First-principles data

With r²SCAN + spin-orbit coupling, we obtain for FeSi-type CrSi a Cr orbital moment for magnetization along [1 −1 1] of -0.005 Bohr magnetons and a Cr orbital moment for magnetization along [2 1 −1] of -0.002 Bohr magnetons.

Calculations on PdCr2O6 in Pnnm with r²SCAN + spin-orbit coupling yield an orbital magnetic moment of chromium with spins along the b axis of -0.028 Bohr magnetons and a Cr orbital moment for magnetization along the c axis of -0.027 Bohr magnetons.

Calculations on Rb2LiGdF6 in Fm-3m with r²SCAN + spin-orbit coupling yield an orbital magnetic moment of gadolinium with spins along the a axis of 0.012 Bohr magnetons.

With r²SCAN + spin-orbit coupling, we obtain for Ni3Zn in Pm-3m an orbital magnetic moment of nickel with spins along the a axis of 0.034 Bohr magnetons.